Computed values

When AgCo [R-3m, no. 166] (+0.8% (0001) biaxial strain) is calculated with LDA, the orbital magnetic moment of the most magnetic element is 0.091 μB, the E_strain is 1.861 meV per atom and the half-trace of the in-plane stress tensor (compression negative) is 2.702 GPa.
When Pt2ZrS6 [C2/m, no. 12] is calculated with r2SCAN+rVV10, the heat of formation is -0.91 eV atom⁻¹.
We ran N12 on PbHg4S5 [I4/mmm] (on the lattice of PbCd4S5) and found that its calculated band gap Eg is 0.00 eV.
We ran LAK on SnMg4S2Se3 [R-3m, no. 166] and found that its calculated band gap Eg is 1.39 eV.